Simulation summary

Pt4Pd2Ge3(0 1 0) slab [Amm2, #38], 17.3 Å thin film
functional: PET-OMat-S (machine-learned potential)
surface energy σ: 1.20 J/m2